| Formula | System | Functional | Remark | Result |
|---|---|---|---|---|
| wurtzite ZnO containing 33.3 at.% magnesium relative to total cations | (0001) film, in-plane biaxial strain +3%, a single quasi-random Zn32Mg16O48 configuration | r2SCAN+rVV10 | - | volume per cation site 23.86 Å3; c/a ratio 1.484; mean internal coordinate u 0.4032; (σ_xx + σ_yy)/2 with z along the plane normal, tensile positive 5.2 GPa |
| lanthanum and niobium co-doped ZrO2, monoclinic P21/c polymorph, 6.25% and 6.25% of cation sites respectively | on a (001) polar-phase template at +2% epitaxial strain, in its own energetically favored orientation, one Zr28La2Nb2O64 quasirandom configuration | r2SCAN+rVV10 | - | volume per cation site 35.90 Å3; (σ_xx + σ_yy)/2 with z along the plane normal, tensile positive 0.2 GPa |
| Hf0.5Zr0.5O2 (polar orthorhombic Pca2₁) doped with Al on 6.25% of the cation sublattice and charge-balanced by vacancies on 1.56% of O sites | uniform switching with polar-spacer interchange, (001) film, ε_biax = 0%, one quasirandom Hf15Zr15Al2O63 cell | r2SCAN+rVV10 | - | cell volume per cation at the saddle point 33.32 Å3; calculated E_g (at the transition state) 3.96 eV |
| Mg/Nb co-substituted Pca2₁ ZrO2 (Mg on 3.12% of cation sites, Nb on 6.25% of cation sites) | 0 GPa, Zr29Nb2MgO64 quasirandom supercell, single configuration | r2SCAN+rVV10 | - | volume per cation site 33.65 Å3; mean polar shift of the anions from ideal fluorite positions 0.284 Å |
| tetragonal (P42/nmc) Hf0.5Zr0.5O2 with Ba on 6.25% of the cation sites and compensating vacancies on 3.12% of the O sites | clamped to the polar phase's (001) plane at +2% biaxial strain, in its own lowest orientation, one quasi-random Hf15Zr15Ba2O62 cell | r2SCAN+rVV10 | the tetragonal cell is distorted, and is tetragonal only on average | volume per cation site 35.15 Å3; (σ_xx + σ_yy)/2 with z along the plane normal, tensile positive 5.6 GPa |
| antipolar orthorhombic (Pbca) ZrO2 with Si on 6.25% of cation sites and uncompensated O vacancies on 3.12% of O sites | 0 GPa, Zr30Si2O62 quasirandom supercell, single configuration | r2SCAN+rVV10 | - | volume per cation site 33.38 Å3 |
| aluminum- and scandium-doped Pca2_1 ZrO2 with the two dopants on 6.25% and 6.25% of the cation sites respectively and 3.12% of the O sites vacant for charge compensation | 0 GPa, Zr28Al2Sc2O62 quasirandom supercell, single configuration | r2SCAN+rVV10 | a more distorted form of the stress-free polar phase is lower | volume per cation site 33.64 Å3; mean polar shift of the anions from ideal fluorite positions 0.206 Å |
| antipolar orthorhombic (Pbca) ZrO2 co-doped with 12.5 cat.% La and 12.5 cat.% Ta | 0 GPa, Zr24La4Ta4O64 quasirandom supercell, single configuration | r2SCAN+rVV10 | - | volume per cation site 34.69 Å3 |
| HfO2:Nd (6.25 cat%) in the monoclinic P21/c phase with compensating V_O on 1.56% of sites | on a (111) polar-phase template at +2% epitaxial strain, in its own energetically favored orientation, one Hf30Nd2O63 quasirandom configuration | r2SCAN+rVV10 | - | volume per cation site 33.71 Å3; (σ_xx + σ_yy)/2 with z along the plane normal, tensile positive -2.1 GPa |
| Hf0.5Zr0.5O2 (polar orthorhombic Pca2₁) doped with Ca on 3.12% of the cation sublattice and charge-balanced by vacancies on 1.56% of O sites | (111) film, 0% biaxial strain, Zr16Hf15CaO63 SQS cell, homogeneous polarization switching via the tetragonal phase | r2SCAN+rVV10 | - | cell volume per cation at the saddle point 33.57 Å3; calculated E_g (at the transition state) 4.36 eV |
| wurtzite Al0.67Sc0.33N containing 16.7 at.% gallium relative to total cations | (0001) film, -2% biaxial strain, Al24Sc16Ga8N48 SQS cell, homogeneous polarization switching via the h-BN-like structure | r2SCAN+rVV10 | - | cell volume per cation at the saddle point 20.90 Å3; c/a (TS) 1.467; calculated E_g (at the transition state) 2.09 eV |
| polar orthorhombic ZrO2 (space group 29) with a cation-site Si fraction of 6.25% | (111) epitaxial film, 0% biaxial strain, alloy modeled by one Zr30Si2O64 SQS, polarization reversal of 32 formula units along the lowest path found without constraints | r2SCAN+rVV10 | - | cell volume per cation at the saddle point 33.80 Å3; calculated E_g (at the transition state) 4.50 eV |
| wurtzite Al0.67Sc0.33N with Ga on 33.3% of the cation sites | stress-free, one quasi-random Sc16Al16Ga16N48 cell, lowest unconstrained path found for polarization reversal in 48 formula units | r2SCAN+rVV10 | - | cell volume per cation at the saddle point 23.97 Å3; c/a (TS) 1.537; calculated E_g (at the transition state) 3.07 eV |
| HfO2 (polar orthorhombic Pca2₁) doped with Ba on 3.12% of the cation sublattice and charge-balanced by vacancies on 1.56% of O sites | (111) film, +1% biaxial strain, Hf31BaO63 SQS cell, homogeneous polarization switching via the tetragonal phase | r2SCAN+rVV10 | the tetragonal structure is distorted | cell volume per cation at the saddle point 33.68 Å3; calculated E_g (at the transition state) 4.69 eV |
| ZrO2 (polar orthorhombic Pca2₁) doped with Sb on 6.25% of the cation sublattice and charge-balanced by vacancies on 1.56% of O sites | unstressed, one Zr30Sb2O63 SQS, +P to −P along the lowest unconstrained path located, 32 f.u. switched | r2SCAN+rVV10 | - | cell volume per cation at the saddle point 34.28 Å3; calculated E_g (at the transition state) 2.86 eV |
| (Zn, Mo)-codoped GaN in the rocksalt structure (12.5% and 4.17% of cation sites, respectively) | 0 GPa, Ga40Zn6Mo2N48 quasirandom supercell, single configuration | r2SCAN+rVV10 | - | volume per cation site 19.06 Å3 |